With DFT (LDA), we obtain for Al₂BiScO₆ (P4₂/mcm) a theoretical band gap of 2.30 eV.